Calculated properties

DFT-PBEsol gives a neutral H interstitial in defect chalcopyrite HgIn2Te4 (space group I-4) (35-atom cell) a largest displacement of a host atom of 0.388 Å.